Simulation summary

Calculations on Na3LiCl4 (space group P-43m) with PBE0@PBE yield a computed band-gap energy of 7.03 eV. Calculations on RbCsI2 (space group P-3m1) with B3PW91 yield a computed band-gap energy of 5.29 eV. Calculations on AlGa2In3As6 (space group Cm) with rev-vdW-DF2 yield a computed band-gap energy of 0.00 eV. In the lab, unstrained C (diamond, Fd-3m) shows a band gap of 5.48 eV (298 K). With DFT-PBEsol, we obtain for C (space group Fd-3m) (-1.5% biaxial strain in the (111) plane) a computed band-gap energy of 4.06 eV.